DFT results

According to r²SCAN, for the best-conducting or the mean polarisation, TaSrN₂ in R-3m has a ħω at interband Im ε = 1 (best-conducting or mean polarization) of 0.73 eV.

At the r²SCAN+rVV10, for the best-conducting or the mean polarisation level, Ge₃Te₂S₆ in Cccm shows a ħω at interband Im ε = 1 (best-conducting or mean polarization) of 0.58 eV and an energy of the first plasmon for the polarisation of highest conductivity or averaged over polarisations of 2.20 eV.

At the r²SCAN+rVV10, for the best-conducting or the mean polarisation level, Y₃N₂ in R-3m shows a ħω at interband Im ε = 1 (best-conducting or mean polarization) of 0.41 eV.

At the r²SCAN, for the best-conducting or the mean polarisation level, GaPdO₂ in R-3m shows a ħω at interband Im ε = 1 (best-conducting or mean polarization) of 0.61 eV and an energy of the first plasmon for the polarisation of highest conductivity or averaged over polarisations of 3.03 eV.